Simulation summary

At the HSE06-D3(BJ)//r²SCAN+rVV10 level, the etch step (*Si)2(*SiCl)SiCl + HF(g) → (*Si)2SiClF + *SiHCl (HF breaking the Si-Si dimer bond) on Si(100)(2×1) with two Cl atoms per dimer (one on each Si) (1.18 nm² cell) (remark: not checked against measurements) shows an E_ads of the reactant (negative if bound) of -0.13 eV and a reaction energy ΔEr (product relative to isolated reactants) of -0.42 eV.
According to RPBE//r²SCAN+rVV10, the reaction HfCl4 → HfCl3* + Cl* (dissociative adsorption) on bare α-quartz SiO2(0001), closed by siloxane bridges (1.44 nm² cell) (remark: not checked against measurements) has a reactant adsorption energy (negative if bound) of 0.24 eV and a reaction energy relative to the separated reactants, product at the best site found of 4.77 eV.
At the RPBE//r²SCAN+rVV10 level, the etch step (*Ge)2(*GeH)Si(OH) + HBr(g) → (*Ge)2(*GeH)SiBr + H2O(g) (HBr replacing OH) on Si0.5Ge0.5(100) fully covered by OH–Si–Ge–H dimers, with the adsorbates on alternating sides of the row (at the Si that starts bonded to O at 1.66, Ge at 2.39, Ge at 2.39 and Ge at 2.46 Å, whose 1.66 Å bond breaks, 1.22 nm² cell) (remark: not checked against measurements; one random arrangement of the alloy) shows an E_ads of the reactant (negative if bound) of -0.09 eV, a net energy change from isolated reactants to isolated products of -0.28 eV, an energy of the adsorbed products relative to the separated reactants of -0.22 eV and an energy required to desorb the volatile reaction product of -0.06 eV.
At the RPBE//r²SCAN+rVV10 level, the reaction SiCl4(g) + H* → SiCl3* + HCl(g) (exchange with a surface group; the two bonds swap partners) at a surface Ge atom on H-terminated Ge(110) (1.36 nm² cell) (remark: not checked against measurements) shows a reactant adsorption energy (negative if bound) of 0.15 eV and an E(separated products) − E(separated reactants) of 0.94 eV.
According to HSE06-D3(BJ)//r²SCAN+rVV10, the etch step *HfBr2 + HBr(g) → *HfBr2-Br + H (on 1 O) (HBr splitting its H-Br bond; once the site has reacted with 2 HBr) on clean surface of amorphous HfO2 (1.19 nm² cell) (remark: not checked against measurements; one patch of a glass that a learned potential made) has a reactant adsorption energy before reaction (negative means binding) of -0.56 eV.
According to rev-vdW-DF2//r²SCAN+rVV10, the etch step *Ga + *OH + HF(g) → *Ga-F + H2O(g) (HF turning OH into H2O) on OH/H2O-terminated GaN(0001) (3:1 ratio, one ligand on every top Ga) (1.05 nm² cell) (remark: not checked against measurements; the polar slab has an unscreened field; the surface is metastable, as it has a lower form) has a reactant adsorption energy before reaction (negative means binding) of -0.84 eV, an energy of reaction between the separated reactants and the separated products of -0.26 eV, an E_rxn at the best site found, isolated reactants to isolated products of -0.33 eV, a reaction energy before product desorption, relative to the separated reactants of -0.63 eV and a desorption energy of the gaseous reaction product of 0.36 eV.
At the HSE06-D3(BJ)//r²SCAN+rVV10 level, the etch step CH3Cl(g) → CH3 (on 1 O) + Cl (on 1 Ti) (CH3Cl breaking its C-Cl bond) on unmodified anatase TiO2(101) (1.16 nm² cell) (remark: not checked against measurements) shows a reactant adsorption energy before reaction (negative means binding) of -0.65 eV and a ΔE from the separated reactants to the product of -0.83 eV.